Simulation summary

| crystal | space group | theory | calculated Eg [eV] |
|---|---|---|---|
| F6 Ga1 Ni1 Tl1 | P312, No. 149 | DFT-HSE06 | 5.6 |